Calculated properties

Task: estimate the GGA-PBEsol result for a sheet of ZnCl2 (+1.5% biaxial strain in its plane).
Answer: conduction band minimum below the vacuum level 3.26 eV

Task: estimate the r²SCAN result for Fe6GaAl (P4/mmm).
Answer: formation energy from the elements -0.15 eV atom⁻¹

Q: What does vdW-DF2 give for C₄H₆Se₄ (P2₁/c)?
A: The average volume per atom is 14.6 Å3/atom.

Task: estimate the HSE result for MgSnBi₂ intermetallic (P4/mmm) (remark: doubtful).
Answer: N(E) within ~0.2 eV of EF 0.416 states/eV per atom and Fermi velocity averaged over the Fermi surface 9.928 10⁵ m/s

Q: What does BLYP give for LaZnGa intermetallic (P6₃mc) (remark: doubtful: it includes the strain energy of another functional's geometry)?
A: The formation energy from the elements is -0.56 eV atom⁻¹.

Q: What does PET-OMAD-S (machine-learned potential) give for Ge₃SeTe₂ (Immm)?
A: The shear modulus (VRH average) is 31.10 GPa, the E_VRH is 79.02 GPa, the VRH Poisson's ratio is 0.271, the speed of sound (longitudinal, polycrystalline) is 3.966 km/s, the transverse sound velocity vt of the polycrystalline aggregate is 2.224 km/s and the Debye temperature derived from elastic moduli is 254.4 K.

Task: estimate the HISS+SOC result for C₁₂H₁₂O₄ (C2/m) (at 4.5 GPa) (remark: doubtful).
Answer: hole effective mass (harmonic mean over directions) 1.373 m0

Q: What does GGA-PBEsol give for CoNi5 (P4/mmm) (+1.5% biaxial strain in the (001) plane, other dimensions held)?
A: The N(E) within ~0.2 eV of EF is 1.427 states/eV per atom, the near-EF spin polarization is -76.43 %, the highest spin magnetic moment among all atomic sites is 1.739 Bohr magnetons, the energy relative to the unstrained structure is 7.398 meV atom⁻¹ and the ⟨σ∥⟩ (tension positive) is 7.116 GPa.

Task: estimate the HISS+SOC result for CdHg₄SeTe₄ (Imm2).
Answer: average volume per atom 33.1 Å3/atom

Q: What does PBEsol+DMFT give for Fe₅SnAl₄ intermetallic (P4/mmm) (on the lattice of Fe5GaAl4)?
A: The largest local d moment surviving at long times in the paramagnet is 0.556 Bohr magnetons, the max. d-shell μ_inst is 1.710 Bohr magnetons and the quasiparticle mass enhancement is 1.629.

Q: What does GGA-PBEsol give for Li₃CrO₃H₃ (R3)?
A: The mass density is 2.313 g/cm^3, the nearest-neighbor distance averaged over all atoms is 1.765 Å, the a-axis length is 5.060 Å, the cell length c is 12.03 Å and the mean Cr-site bond distance (CN = 6) is 1.679 Å.

Q: What does PBEsol+SOC give for PuF₃ (plutonium fluoride) (P6₃/mmc)?
A: The magnetic moment is 1.16 μB/atom.

Task: estimate the GGA-PBEsol result for CuAg₃Si₂Se₆ (P1).
Answer: N(E) within ~0.4 eV of EF 0.153 states/eV per atom

Q: What does LDA give for Ge₈Bi₂AsP₃ (Pm) (on the lattice of Sn8Bi2AsP3)?
A: The N(E) within ~0.4 eV of EF is 0.320 states/eV per atom.

Q: What does LDA give for MgCoIrSn intermetallic (F4̄3m)?
A: The N(E) within ~0.2 eV of EF is 0.564 states/eV per atom, the Fermi velocity averaged over the Fermi surface is 3.220 10⁵ m/s, the near-EF spin polarization is 12.56 % and the highest spin magnetic moment among all atomic sites is 0.128 Bohr magnetons.

Q: What does GGA-PBEsol give for CrCo₂PdN (chromium cobalt palladium nitride) (P4/mmm) (+0.8% uniaxial strain along [001]) (remark: doubtful: two programs disagree under PBEsol)?
A: The energy relative to the unstrained structure is 0.861 meV atom⁻¹ and the σ (uniaxial, tension positive) is 3.116 GPa.